[PBE+D3(BJ)] NbMoS2Se2 (P-6m2, no. 187) (remark: doubtful): density of states within about 0.4 eV of the Fermi energy = 0.422 states/eV per atom
[DFT (PBE)] ZrTiGe2O8 (Immm, no. 71), bismuth at the germanium position, substituted fraction x = 1/6: computed largest energy gap near the Fermi level = 0.416 eV, computed ε(lowest unoccupied) − ε(highest occupied) = 0.000 eV
[rev-vdW-DF2] Ge2NBr (Pmn21), sheet, 1 layer: effective mass of electrons = 0.28 mₑ
[r2SCAN meta-GGA] K2PtC2(11-20) (P-3m1, no. 164), d_slab = 5.2 Å: mean NN distance = 2.005 Å, film thickness measured between the outermost atomic centers = 3.232 Å, shortest interatomic contact = 1.267 Å
[DFT (PBE)] Ta2N (P-31m, no. 162), antimony at the tantalum position, Sb doping level: 16.7%: lattice constant a = 5.475 Å, unit-cell edge length c = 5.007 Å, mean dopant–neighbour distance over the 3 closest atoms = 2.600 Å, relative change in volume per atom = 6.087 %
[r2SCAN meta-GGA] Bi7Si (Pm-3m, no. 221): atomic volume = 32.5 A^3/atom
[HSE06@PBE] Al5P4As(100) (I-4, no. 82), d_slab = 13.1 Å: computed minimum direct band gap = 1.579 eV
[HSE06+D3(BJ)] 3C-SiC (F-43m), (110) surface, 6.2 Å film, hydrogen-capped: computed energy band gap = 3.44 eV; vs expt.: bulk SiC (β (cubic, diamond-type), F-43m): band gap = 2.2 eV